Calculated properties

rhombohedral TlPb₃Er₇Te₁₄ (R3, rhombohedral), temperature: 300
functional: Boltzmann equation in PET-OMat, on a structure that the potential relaxed and DFT didn't
4ph share of the total scattering rate of heat-carrying phonons at 300 K (phonon BTE with an ML potential): 8 %
phonon MFP at 50% of cumulative κL at 300 K from the Boltzmann transport equation with an MLIP: 27.2 nm